DFT results

Formula, Space group, Method, "Relative change in magnetic moment per unit volumetric strain, (dM/M)/(dV/V)", Bulk modulus B [GPa]
tetragonal ZnZrMg, "I4mm, tetragonal", r²SCAN, 1.75, 72.8
monoclinic Au₂CoY₈, "C2/m, monoclinic", r²SCAN, 1.02, 55.8
rhombohedral Al₄Ni₂Fe, "R-3m, rhombohedral", r²SCAN, 2.32, 137
TiNb2Se2S4, R3m, r2SCAN+rVV10, 0.46, 35.8